DFT results

## tetragonal CuMn2InSe4 (I-42m), neutral O at an interstitial site, 32 atoms per supercell, pure elements as reference
PBEsol results
defect formation energy: 0.0 eV

## Ag3Sn (I4/mmm), neutral Sn vacancy, 32-atom cell, Ag-rich
PBEsol results
defect formation energy: 0.9 eV